Bi2Sb2Ga2Te9, 2D form; SCAN+rVV10; valence band maximum below the vacuum level 5.20 eV
monoclinic SnH2F2 in P2_1, 2D form, 1 monolayer; rVV10; valence band maximum below the vacuum level 6.23 eV
orthorhombic Tl2O2ClBr in Pmm2, 2D form, 3 layers thick; HSE06+D3 (remark: doubtful); valence band maximum below the vacuum level 8.26 eV
trigonal BaIrAlO6 (11-20) surface in P312, 5.1 Å thick film; r²SCAN+D3(BJ); valence band maximum below the vacuum level 6.15 eV
orthorhombic MgHg2Se3 (100) surface in Imm2, 8.6 Å thick film; r²SCAN; valence band maximum below the vacuum level 5.93 eV
tetragonal K4AgCl5 (100) surface in I4, 4.8 Å thick film; GGA-PBEsol; valence band maximum below the vacuum level 4.87 eV
MgCdO2 in Pmmn, (010) surface, 9.0 Å film; OFR2; valence band maximum below the vacuum level 4.91 eV
monoclinic AgH3NBr (010) surface in P2_1/m, 5.9 Å thick film; HISS; valence band maximum below the vacuum level 6.35 eV